Computed values

ordered Ge0.5Si0.5O2 in P21, #4, (0 0 1) facet, 14.3 Å film by PBE => EA 5.46 eV
SnO2, P substituting for O in a sheet, 4.17% P by r2SCAN (remark: doubtful) => EA 6.63 eV
β-silicon nitride in P63/m, #176, (0001) facet, 5.9 Å film by HSE06 => EA 3.43 eV [measured: Si3N4 (amorphous): electron affinity = 2.1 eV]
TiPt2S2Se4, two-dimensional structure by r2SCAN (remark: doubtful) => EA 4.96 eV
ZrOSe in P213, (001) surface, 5.8 Å film by PBEsol => EA 3.45 eV
ordered CsGaBr1.5Cl1.5 in Fmm2, #42, (1 1 0) facet, 15.0 Å film by LDA => EA 4.64 eV
α-quartz SiO2 in P3221, (0001) surface, 9.1 Å film by r2SCAN => EA 4.39 eV [measured: SiO2 (amorphous): electron affinity = 0.9 eV (300 K, approximate)]
ordered Cd0.5Mg0.5Cl2 in C2/m, #12, two-dimensional structure, 2 layers by PBEsol+D3(BJ) => EA 3.82 eV
antimony oxybromide in P4/nmm, #129, two-dimensional structure, 1 layer by PBE+D3(BJ) => EA 4.94 eV
ordered Al0.5Ga0.5Cl3, two-dimensional structure by PBE0@PBE => EA 3.05 eV
zinc silicon nitride in R3m, #160, (11-20) facet, 9.2 Å film by PBEsol => EA 4.27 eV
C, P substituting for C in a sheet, 1 in 32 by PBEsol => EA 4.30 eV
γ-copper(I) iodide, (1 1 0) facet, 6.3 Å film by PBE+D3(BJ) => EA 4.02 eV [measured: CuI (F-43m): electron affinity = 3 eV]
ordered In0.5Ga0.5Se in R3m, #160, two-dimensional structure, 2 layers by PBE+D3 (remark: doubtful) => EA 4.34 eV
zincblende copper(I) chloride in F-43m, #216, (1 1 0) facet, 3.8 Å film by HSE06 => EA 2.73 eV
ordered Ga0.2Al0.8P0.8As0.2 in R3m, #160, (11-20) facet, 7.8 Å film by r2SCAN => EA 4.20 eV
calcium cyanamide in R-3m, #166, (11-20) facet, 9.3 Å film by PBE => EA 1.59 eV
fluorite cadmium fluoride, (1 1 1) facet, 19.0 Å film by LAK => EA 5.09 eV [measured: CdF2 (fluorite, Fm-3m): electron affinity = 4 eV (single crystal, photoemission yield)]
NbS2I2, two-dimensional structure by r2SCAN => EA 4.01 eV
rutile germanium dioxide in P42/mnm, #136, (0 0 1) facet, 11.6 Å film by r2SCAN => EA 6.04 eV
As2SSe2 in Cm, sheet, 1 layer by HSE06@PBE (remark: doubtful) => EA 4.00 eV
lead selenide in Cmcm, #63, two-dimensional structure, 3 layers by LDA => EA 3.89 eV [measured: PbSe (Fm-3m): electron affinity = 4.2 eV]
BiSbSTe2 in R3m, #160, two-dimensional structure, 2 layers by PBE+D3(BJ) (remark: doubtful) => EA 4.36 eV
chromium tantalate in I41md, #109, (1 1 0) facet, 4.6 Å film by r2SCAN => EA 4.74 eV